Calculated properties

| Compound | Theory | Remark | Result |
|---|---|---|---|
| amorphous SiO2–RuTl interface | r²SCAN | a learned potential made the glass | effective work function 3.94 eV; work function of the parted electrode 3.69 eV; unrelaxed work of separation 0.131 J/m² |
| amorphous SiO2–Zr3Pd interface | r²SCAN | a learned potential made the glass | effective work function 3.71 eV; work function of the parted electrode 3.40 eV; unrelaxed work of separation 2.53 J/m² |
| Tl3Hf on amorphous Al2O3 | r²SCAN | a learned potential made the glass; this method failed a lab check: effective work function on HfO₂ | effective work function 4.05 eV |
| amorphous ZrO2–Mo3Ir interface | r²SCAN | a learned potential made the glass; this method failed a lab check: effective work function on HfO₂ | effective work function 4.04 eV |
| RuSn on amorphous Al2O3 | r²SCAN | a learned potential made the glass; this method failed a lab check: effective work function on HfO₂ | effective work function 4.37 eV |
| Hf3Ba on amorphous SiO2 | r²SCAN | a learned potential made the glass | effective work function 2.80 eV; work function of the parted electrode 2.17 eV; unrelaxed work of separation 2.42 J/m² |
| amorphous Al2O3–Al3Co interface | r²SCAN | a learned potential made the glass; this method failed a lab check: effective work function on HfO₂ | effective work function 3.71 eV |
| amorphous SiO2–Ag interface | r²SCAN | a learned potential made the glass | effective work function 3.98 eV; work function of the parted electrode 4.03 eV; unrelaxed work of separation 0.238 J/m² |
| amorphous ZrO2–Ti3Sn interface | r²SCAN | a learned potential made the glass; this method failed a lab check: effective work function on HfO₂ | effective work function 3.82 eV |
| amorphous HfO2–TlW interface | r²SCAN | a learned potential made the glass; this method failed a lab check: effective work function on HfO₂ | effective work function 4.05 eV |
| Ta3Fe on amorphous HfSiO4 | r²SCAN | a learned potential made the glass; this method failed a lab check: effective work function on HfO₂ | effective work function 3.90 eV |
| amorphous HfSiO4–AlCr interface | r²SCAN | a learned potential made the glass; this method failed a lab check: effective work function on HfO₂ | effective work function 3.88 eV |
| amorphous SiO2–Al3Zr interface | r²SCAN | a learned potential made the glass | effective work function 4.02 eV; work function of the parted electrode 4.11 eV; unrelaxed work of separation 0.817 J/m² |
| Cu3Mg on amorphous ZrO2 | r²SCAN | a learned potential made the glass; this method failed a lab check: effective work function on HfO₂ | effective work function 3.59 eV |
| amorphous Al2O3–Mn3Ba interface | r²SCAN | a learned potential made the glass; this method failed a lab check: effective work function on HfO₂ | effective work function 3.30 eV |
| amorphous SiO2–Nb3Hf interface | r²SCAN | a learned potential made the glass | effective work function 3.79 eV; work function of the parted electrode 3.63 eV; unrelaxed work of separation 2.41 J/m² |
| AgIr on amorphous ZrO2 | r²SCAN | a learned potential made the glass; this method failed a lab check: effective work function on HfO₂ | effective work function 4.11 eV |
| amorphous HfO2–Be3Ru interface | r²SCAN | a learned potential made the glass; this method failed a lab check: effective work function on HfO₂ | effective work function 3.60 eV |
| amorphous HfO2–Sr3Au interface | r²SCAN | a learned potential made the glass; this method failed a lab check: effective work function on HfO₂ | effective work function 3.26 eV |
| Bi3Cu on amorphous ZrO2 | r²SCAN | a learned potential made the glass; this method failed a lab check: effective work function on HfO₂ | effective work function 4.37 eV |
| amorphous HfO2–RhSi interface | r²SCAN | a learned potential made the glass; this method failed a lab check: effective work function on HfO₂ | effective work function 4.07 eV |
| amorphous SiO2–LaW interface | r²SCAN | a learned potential made the glass | effective work function 3.19 eV; work function of the parted electrode 2.64 eV; unrelaxed work of separation 2.23 J/m² |
| Tl on amorphous Al2O3 | r²SCAN | a learned potential made the glass; this method failed a lab check: effective work function on HfO₂ | effective work function 3.78 eV |
| amorphous HfO2–Ni3Ta interface | r²SCAN | a learned potential made the glass; this method failed a lab check: effective work function on HfO₂ | effective work function 4.08 eV |
| amorphous ZrO2–CoTi interface | r²SCAN | a learned potential made the glass; this method failed a lab check: effective work function on HfO₂ | effective work function 3.86 eV |
| amorphous Al2O3–CrRu interface | r²SCAN | a learned potential made the glass; this method failed a lab check: effective work function on HfO₂ | effective work function 4.23 eV |
| amorphous Al2O3–MnSi interface | r²SCAN | a learned potential made the glass; this method failed a lab check: effective work function on HfO₂ | effective work function 4.48 eV |
| amorphous SiO2–AuZr interface | r²SCAN | a learned potential made the glass | effective work function 3.88 eV; work function of the parted electrode 3.80 eV; unrelaxed work of separation 1.68 J/m² |
| amorphous Al2O3–ScTa interface | r²SCAN | a learned potential made the glass; this method failed a lab check: effective work function on HfO₂ | effective work function 3.57 eV |